Ge, doped with 10^20 cm⁻³ Ga, grown at 900 °C with 10^0 bar of hydrogen, annealed at 725 °C
functional: VASP (PBEsol with hybrid band edges)
log₁₀(p/cm⁻³): 20.00
acceptor ionization energy: 0.00817 eV

GaSe:Cd (50% InSe, [Cd] = 10^17.55 cm⁻³, growth temperature 650 °C, anion share 1)
functional: VASP (PBEsol with hybrid band edges)
log₁₀(p/cm⁻³): 16.45
log10 of the compensating charge concentration in cm⁻³: 17.25
dopant supersaturation: 0.0829 eV

magnesium-doped InP containing 20 mol% AlP, with a dopant concentration of 10^18.3 cm⁻³, after growth in 10^−1 bar of hydrogen at 1000 °C and anion share 0.9 followed by annealing at 550 °C
functional: our DFT code (r2SCAN)
log₁₀(p/cm⁻³): 18.17
acceptor ionization energy: 0.0446 eV
log10 of the compensating charge concentration in cm⁻³: 15.49
log10 of the solid solubility limit in atoms/cm³: 18.82
dopant supersaturation: -0.195 eV

GaP:Zn (N_Zn = 10^20.1 cm⁻³, T_growth = 1000 °C, anion share = 0.6)
functional: VASP (PBEsol with hybrid band edges)
log₁₀(p/cm⁻³): 19.52
log10 of the compensating charge concentration in cm⁻³: 19.55
dopant supersaturation: 0.0458 eV